DFT results

ScHf4N4 (#87), (001) slab | r²SCAN | work function φ 2.5 eV
Cu4Hf3O8 (#166) | r2SCAN+U | compression modulus 128 GPa
Na4Li8Sn3Sb (#186) | r²SCAN | D_calc 3.00 g/cm^3 | energy above the convex hull of competing phases 32 meV atom⁻¹ | crystal binding energy relative to isolated atoms 2.25 eV per atom | DOS at EF 0.14 per eV per atom
KW3S3 (#176) | r²SCAN | plasma energy (minimum over polarisation directions) 0.04 eV | principal plasma energy ratio ħω_p,mid/ħω_p,max 0.01 | solar absorptivity of a planar surface 68 % | visible light transmission (VLT) at 200 nm film thickness 7 % | localised surface plasmon Q factor (−ε1/ε2) for 555 nm light 0.00 | reflectance at 555 nm 31 %
ordered InSe0.5S0.5 (#160) | r²SCAN | volume per atom 29 Å^3/atom
Lu3BiMo2O12 (#5), (100) slab | r2SCAN+U | ionization energy 6.6 eV
Ti2TaW (#216) | r²SCAN | volume per atom 17 Å^3/atom
Ti4RuOs3 (#229), spin-orbit: if heavy | the bands' velocities (r2SCAN, with PBEsol's spin-orbit correction) | unscreened plasma frequency ωp from the r²SCAN functional 4.00 eV
Hf7TiO16 (P1) | r²SCAN | compression modulus 159 GPa
CaZr2N3 (#164) | r²SCAN | volume per atom 13 Å^3/atom
Bi2W2O9 (Pbcn) | r²SCAN | magnetization M 0.0 μB per atom
Cd3V2O8 (P21/c) | r²SCAN | elastic shear modulus 25 GPa | modulus of elasticity in tension 66 GPa
MgBeSi2P4 (I-4) | r²SCAN | magnetization M 0.0 μB per atom
Zn4B6O13 (I-43m) | an optimally tuned hybrid (PBE-based, with a spin-orbit correction) | min. direct gap minus Eg (optimally tuned hybrid DFT) 0.18 eV
Ca2CrHf4V2Si3O24 (#5) | r²SCAN | calculated bandgap 1.8 eV
ordered CsHg0.75Zn0.25In0.5Ga0.5Te3 (#15), temperature: 300 | Boltzmann equation in r2SCAN | BTE-calculated mean phonon thermal conductivity κph at 300 K using the r²SCAN functional 0.23 W/(m·K) | lowest directional κL at 300 K (r2SCAN, phonon BTE) 0.16 W/(m·K) | max-to-min anisotropy ratio of the phonon thermal conductivity at 300 K from r²SCAN BTE calculations 1.69 | average frequency-normalised phonon broadening at 300 K at the r2SCAN level 6.1 % | relative coherence contribution to the lattice thermal conductivity at 300 K (r2SCAN) 49 %